First-principles data

formula; space group; case; method; remark; surface formation energy [J/m2]
(001)-oriented WGeSi surface; C2/m; film thickness 18.3 Å; DFT (PBEsol); doubtful: it includes the strain energy of another functional's geometry; 1.59
SnGe2S3; P3m1; (11-20) surface, 3.8 Å film; DFT (PBE); doubtful: it includes the strain energy of another functional's geometry; 0.04
(010)-oriented In2Ga3P2As3 surface; Imm2; film thickness 8.1 Å; DFT (PBEsol); -; 0.67
(0001)-oriented InGaO3 surface; R-3; film thickness 19.1 Å; DFT (PBE); -; 1.01
MoSi3C4; P3m1; (11-20) surface, 6.2 Å film; PET-OMat-S (machine-learned potential); -; 2.17
(11-20)-oriented In2NP surface; P3m1; film thickness 7.8 Å; PET-MAD-S 1.6 (machine-learned potential); -; 0.51
(0001)-oriented Fe3Ni2 surface; R-3m; film thickness 4.1 Å; DFT (PBEsol); doubtful: it includes the strain energy of another functional's geometry; 2.50
(001)-oriented NaSb surface; P21/c; film thickness 16.4 Å; r2SCAN meta-GGA; -; 0.23